* Mg2C3 (C2/m, no. 12), (100) face, 4.7 Å thick: r²SCAN+D3(BJ) (remark: doubtful: it includes the strain energy of another functional's geometry) surface energy per unit area 1.64 J/m²
* HfCu2 (P6/mmm, no. 191), (11-20) face, 12.7 Å thick: optB88-vdW (remark: doubtful: it includes the strain energy of another functional's geometry) surface energy per unit area 2.08 J/m²
* Ti2CoZn (P4/mmm), (110) surface, 6.3 Å film: r²SCAN+rVV10 surface energy per unit area 1.98 J/m²
* SrNiSi (P2_13, no. 198), (001) face, 9.4 Å thick: HSEsol (remark: doubtful: it includes the strain energy of another functional's geometry) surface energy per unit area 1.26 J/m²
* SrPdNiAl5 (Imm2), (100) surface, 10.1 Å film: PET-OMat-S (machine-learned potential) surface energy per unit area 1.11 J/m²
* TiTaWRu (P4mm, no. 99), (110) face, 4.4 Å thick: r2SCAN meta-GGA surface energy per unit area 2.89 J/m²
* TiRuP (P-62m, no. 189), (10-10) face, 5.4 Å thick: DFT (PBEsol) surface energy per unit area 2.67 J/m²
* NbNiGe (Pnma), (010) surface, 7.5 Å film: r2SCAN meta-GGA surface energy per unit area 2.42 J/m²